Calculated properties

orthorhombic Ga4P2AsSb (space group Pmm2) (-1% biaxial strain in the (100) plane) was studied in GGA-PBE, where its strain energy per atom equals 2.300 meV per atom and its average in-plane stress (σ_xx + σ_yy)/2 (tensile > 0) equals -1.448 GPa.